Calculated properties

According to r2SCAN meta-GGA, BaOs(PO4)2 [C2/m] has a n(O 2p) per atom summed over filled states of 5.0 and an occupied O 2p band center relative to the valence band maximum of -5.05 eV.
According to r2SCAN meta-GGA, MgZrIr2 [P4/mmm] has a L* value of 80, an a* coordinate in CIELAB color space of -1, a yellowness (b*) of 9 and a metric chroma C*ab of 9.